Simulation summary

formula; symmetry; method; result
Sr₂CuO₂Se; P4/mmm; r²SCAN; "mean Sr Bader volume 17.2 Å3; mean Cu Bader volume 11.0 Å3; mean O Bader volume 12.6 Å3; mean Se Bader volume 35.9 Å3"
ordered V₃Sn₀.₅Ge₀.₅; Pm3̄; r²SCAN; "mean V Bader volume 12.2 Å3; mean Sn Bader volume 21.5 Å3; mean Ge Bader volume 18.7 Å3"